First-principles data

We ran r2SCAN+rVV10 on LiHgSeI in Pmma, #51 and found that its Hg 5d orbital occupancy per atom is 9.9, its VBM-referenced center of mass of the occupied Hg 5d partial DOS is -5.92 eV, its Se 4p orbital occupancy per atom is 4.9, its VBM-referenced center of mass of the occupied Se 4p partial DOS is -1.69 eV, its I 5p orbital occupancy per atom is 5.7 and its VBM-referenced center of mass of the occupied I 5p partial DOS is -0.99 eV. We ran r2SCAN on Nd3BeCrS7 in P6_3, #173 and found that its energy separation to the next valence band of the same spin is 0.00 eV. We ran r2SCAN on TiTa3Mo2 in P4/mmm, #123 and found that its nearest-neighbour Ta–Mo distance is 2.74 Å and its nearest-neighbour Ti–Ta distance is 2.87 Å. When C18H8N5S2 in P2_1/m, #11 is calculated with r2SCAN+rVV10, the cell volume per atom is 11.1 Å³/atom.